When O1-NiO2 [P-3m1] (-0.8% uniaxial strain along [1-100]) is calculated with HSE06+D3 (remark: without LO-TO splitting), the highest optical phonon frequency at Γ is 714 cm-1.
We ran SOGGA on TiCu3S4 [P-43m] and found that its calculated Eg is 0.00 eV.
We ran HSE06+D3(BJ) on HfZrS3Te [P3m1] and found that its formation enthalpy is -1.63 eV/atom.
We ran PBEsol+SOC on Sn2GeSi9 [P3m1] ([0001] axis strained uniaxially by +2.4%) and found that its near-Fermi-level density of states (DOS, window half-width ≈ 0.4 eV) is 0.149 states/eV per atom.
When Pb3Ge3S2Se2Te2 [Cm] is calculated with GW (G0W0 from r2SCAN), the calculated minimum vertical band gap is 0.979 eV.
We ran PBEsol on BaPb2V6O18 [C2] and found that its volume is 14.9 Å3/atom.
We ran SCAN+rVV10 on Ta4MoC4 [I4/m] and found that its volume is 11.7 Å3/atom.
We ran PET-OMAD-S (machine-learned potential) on Hg6SSe2Te3 [P3m1] and found that its incompressibility is 45 GPa.
When FeCu4In [F-43m] is calculated with GAM (remark: not the ground state), the calculated Eg is 0.00 eV.
We ran LDA (VWN) on ordered Cd0.5Hg0.5Se [P4/mmm] and found that its near-Fermi-level density of states (DOS, window half-width ≈ 0.2 eV) is 0.364 states/eV per atom and its average Fermi velocity is 6.034 10⁵ m/s.
When SrSnN2 [I-42d] is calculated with rSCAN, the average electron effective mass is 0.25 m₀.
We ran r2SCAN on MgZn2F6 [P-31m] (at 4 GPa) and found that its volume is 10.7 Å3/atom.
When Ga2BAs3 [I-4m2] (under biaxial strain of +3% in the (001) plane, other dimensions fixed) is calculated with HSE06, the calculated Eg is 1.16 eV.
When K2AcSbSe4 [P2/m] is calculated with PBEsol, the formation enthalpy is -1.22 eV/atom.
When fluorite-type PtSn2 (-1% isotropic strain within the (111) plane) is calculated with r2SCAN+SOC, the calculated Eg is 0.00 eV.
When Pb2Hg2Se3Te [R3m] is calculated with PET-OMAD-S (machine-learned potential) (remark: without LO-TO splitting), the highest optical phonon frequency at Γ is 169 cm-1.
We ran r2SCAN on sodium lanthanum sulfide [R-3m] and found that its volume is 25.6 Å3/atom.
We ran rVV10 on MgS2O6 [R3] (remark: without LO-TO splitting) and found that its highest optical phonon frequency at Γ is 1143 cm-1.
We ran HSE03+SOC on Ba2IrCu [R3m] (under 2 GPa) (remark: doubtful) and found that its average Fermi velocity is 2.641 10⁵ m/s.
When K2RbYI6 [R3] is calculated with PBEsol, the isotropic shear modulus μ (Hill approximation) is 2.96 GPa, the Young's modulus (Voigt–Reuss–Hill average) is 8.10 GPa, the second-order elastic constant C11 is 15.89 GPa, the second-order elastic constant C12 is 10.89 GPa and the second-order elastic constant C13 is 8.17 GPa.
When LaBiO2Se [I4mm] is calculated with PBEsol, the second-order elastic constant C13 is 39.33 GPa, the second-order elastic constant C33 is 110.8 GPa, the second-order elastic constant C44 is 10.52 GPa and the VRH Poisson's ratio is 0.338.
When Cu7Ga [Fm-3m] is calculated with vdW-DF3-opt1, the volume is 11.7 Å3/atom.
We ran r2SCAN on BaP2B2O7 [R-3m] and found that its hole effective mass mh* harmonically averaged over directions is 2.081 m₀.
When Na2LiAg3C6 [R32] ([11-20] axis strained uniaxially by +2.25%) is calculated with r2SCAN, the strain energy is 0.402 meV/atom and the uniaxial tensile stress (negative in compression) is 0.307 GPa.
We ran PBEsol on AlIn3N2PAs [P1] and found that its volume is 18.8 Å3/atom.
We ran PBEsol on indium monosulfide [Cmcm] and found that its density ρ is 5.580 g/cm3, its ⟨dNN⟩ is 2.804 Å, its cell length a is 3.799 Å, its b-axis length is 6.580 Å, its c is 6.994 Å and its average nearest-neighbor distance at the 6-coordinate In site is 2.805 Å. In experiments on InS (orthorhombic, Pnnm), the density is 5.2 g/cm³ (298 K).
When rock-salt CdS [Fm-3m] is calculated with PBE0, the calculated minimum vertical band gap is 3.211 eV. When CdS (P63mc) is measured, the band gap is 2.4 eV (bulk).
When K3Ag3AsP [R3m] is calculated with r2SCAN, the mean electronic dielectric constant ε∞ is 7.013 and the n_avg (long-wavelength limit, mean over directions) is 2.648.
We ran HSE06 on Ti3Mo2 [R-3m] (+1% isotropic strain within the (0001) plane) (remark: without LO-TO splitting) and found that its highest optical phonon frequency at Γ is 262 cm-1.
We ran PET-OMAD-S (machine-learned potential) on CaAg4Sb2 [R-3m] and found that its incompressibility is 61 GPa.
When RuPtCuAl3 [Amm2] is calculated with PBEsol, the incompressibility is 165 GPa.
When Ag2PbBr4 [C2/m] is calculated with GFN1-xTB (tight binding) (remark: doubtful: it relaxed to a cell whose proportions differ from the given one's by over 8%), the incompressibility is 30 GPa.